Crystal; Symmetry; Case; Theory; Remark; Isotropic ⁶⁹Ga hyperfine coupling a [MHz]; Axial ⁶⁹Ga hyperfine coupling b (A∥ = a + 2b) [MHz]
alpha-GaN; -; (Fe_Ga–In_Ga) defect complex, charge +1, spin 2, about Cs symmetry, nucleus: Ga with 4 N at 1.93 to 1.96 Å, 3.22 Å from the atom with the most spin, mean of 2 alike; r²SCAN on HSE06 geometries; "the isotropic part lacks core polarization; in a test radical the isotropic part was over 25% off the all-electron value"; 12.0; 1.56
beta-Ga2O3; C2/m; (Sn_Ga–O_i) defect complex, charge 0, spin 1/2, on the Ga site with 6 O at a mean 2.00 Å, about C1 symmetry, nucleus: Ga with 5 O at 1.83 to 2.22 Å, 2.22 Å from the atom with the most spin; r²SCAN on HSE06 geometries; "this charge is never the stable one; the isotropic part lacks core polarization; in a test radical the isotropic part was over 25% off the all-electron value"; -61.7; -1.48
zinc-blende GaAs; F-43m; Si on Ga's site next to a vacancy of Ga, charge 0, spin 1, about C1 symmetry, nucleus: Ga with 4 As at 2.45 to 2.47 Å, 2.45 Å from the atom with the most spin; PBEsol on HSE06 geometries; "the ground state is unsure; the isotropic part lacks core polarization"; -13.3; 2.14
zinc-blende GaP; F-43m; point defect Ga_P, charge 0, spin 1, about C3v symmetry, nucleus: Ga with 4 P at 2.36 to 2.37 Å, 5.96 Å from the atom with the most spin, mean of 6 alike; r²SCAN on HSE06 geometries; "the ground state is unsure; the isotropic part lacks core polarization; in a test radical the isotropic part was over 25% off the all-electron value"; 18.0; 3.13